Computed values

transition-state theory on optB88-vdW//r2SCAN+rVV10 predicts that the reaction Mo(CO)6 → Mo(CO)5* + CO* at a full inhibitor layer of hexafluoroacetylacetone (enol) (bound by Hhfac → C5HO2F6* + ½ H2; 2.6 per nm²), less one molecule per cell, on bare molybdenum(110) (A = 1.54 nm², P = 10 Pa) (remark: not checked against measurements; from a constrained structure, not a true saddle; the top may be a constrained point on the way into the layer; with estimated vibrations) has a log10 of the reverse rate constant in s⁻¹ (250 °C) of -9.4 and a log10 of the reaction probability per collision (250 °C) of -1.7.
transition-state theory on r2SCAN+rVV10 gives the reaction Ru(tmm)(CO)3 → RuC7H6O3* (in which the surface's O-H bond parts; Ru(tmm)(CO)3 = tricarbonyl(trimethylenemethane)ruthenium) on hydroxylated hexagonal La2O3(0001) (10.0 OH/nm²) (A = 1.20 nm², P = 10 Pa) (remark: this method missed its lab check on sticking probabilities; the slab has a lower form; the surface has many forms, and lower ones may exist) a log10 of the reverse rate constant in s⁻¹ (250 °C) of 3.2.
transition-state theory on ωB97M-V//r2SCAN+rVV10 gives the reaction MoCl5 → MoCl4* + Cl* on OH-terminated monoclinic HfO2(-111) (2.3 terminal and 2.3 bridging OH nm⁻²) (A = 1.31 nm², P = 10 Pa) (remark: r2SCAN+rVV10 missed its lab check on sticking probabilities; a higher saddle may lie on the way; an unconfirmed saddle; from a constrained structure, not a true saddle; other bonds change too; the saddle covers only part of the step; the saddle may be that of another motion) a log10 of the reverse rate constant in s⁻¹ (250 °C) of 4.3.
transition-state theory on r2SCAN+rVV10 gives the reaction Ru(tmm)(CO)3 → Ru(tmm)(CO)2* + CO* (Ru(tmm)(CO)3 = tricarbonyl(trimethylenemethane)ruthenium) at a full inhibitor layer of diethyl disulfide (bound by Et2S2 → 2 C2H5S*; 2.8 per nm²) on clean TiN(100) (A = 1.78 nm², P = 10 Pa) (remark: not checked against measurements; with estimated vibrations) a log10 of the reverse rate constant in s⁻¹ (250 °C) of -0.7.